{"compound": "CsSrBr3", "space_group": "R3c", "method": "DFT-HSE06", "remark": "doubtful: it includes the strain energy of another functional's geometry", "ΔHf [eV atom⁻¹]": -2.23}
{"compound": "CaTi2Ir3", "space_group": "P4/mmm", "method": "PET-MAD-S 1.6 (machine-learned potential)", "ΔHf [eV atom⁻¹]": -0.86}
{"compound": "Pt12SnPb3", "space_group": "Im-3m", "method": "PET-OMAD-S (machine-learned potential)", "ΔHf [eV atom⁻¹]": -0.17}
{"compound": "Ti3Ta3Ge4", "space_group": "Amm2", "method": "DFT (LDA)", "remark": "doubtful: it includes the strain energy of another functional's geometry", "ΔHf [eV atom⁻¹]": -0.59}